First-principles data

triclinic CaAgF$_5$ (P$\bar{1}$) was studied in HSE, where its calculated minimum direct band gap equals 2.19 eV.